DFT results

When Li2ZnGeTe4 (I-42m, No. 121) is calculated with DFT-r2SCAN, the energy of formation is -0.6 eV per atom.

When FeNi3S4 (P-43m, No. 215) is calculated with r2SCAN+rVV10 (remark: doubtful), the energy of formation is -0.5 eV per atom.

We ran PET-OMAD-S (machine-learned potential) on Ga2AlSbAs2 (Cm, No. 8) and found that its energy of formation is -0.3 eV per atom.

We ran SCAN+rVV10 on Sc3ZnAl2 (P4/mmm, No. 123) and found that its energy of formation is -0.5 eV per atom.

When Hf3TaC2N2 (Cmmm) is calculated with mBEEF (remark: doubtful: it includes the strain energy of another functional's geometry), the energy of formation is -1.3 eV per atom.

When Si3Ge2Sn (P3m1, No. 156) is calculated with DFT-HSE06, the energy of formation is 0.1 eV per atom.

When Hg7S2Se3Te2 (R3m, No. 160) is calculated with DFT-PBEsol, the energy of formation is -0.2 eV per atom.

We ran DFT (LDA) on ordered Cd0.75Zn0.25Se (R3m, No. 160) and found that its energy of formation is -0.5 eV per atom.